Compound; Space group; System; Theory; Density of electronic states g(E) within roughly 0.2 eV on either side of the Fermi level [states/eV per atom]
Pd8SbTe2; -; (100) slab, thickness t ≈ 7 Å (ordered-cell indices), S substitution at the outermost Te sites; optB86b-vdW; 0.522
rhombohedral Ga2ZnRuSc4; R-3m; (10-10) facet, slab thickness = 4.0 Å; DFT-r2SCAN; 0.884